Computed values

crystal	symmetry	method	lattice constant a [Å]	lattice constant b [Å]	lattice constant c [Å]	density [g/cm³]	mean distance to the nearest neighbour [Å]	shortest distance between two atoms [Å]
ScHf3Pt2	Pmc2_1	r2SCAN	4.579	8.085	6.559	13.28	2.671	2.653